Crystal; Symmetry; Functional; Theoretical density [g/cm3]; ΔE vs. competing phases [meV per atom]; Cohesion energy [eV/atom]
MgInBr3; R-3; r²SCAN+rVV10; 3.99; 63; 3.04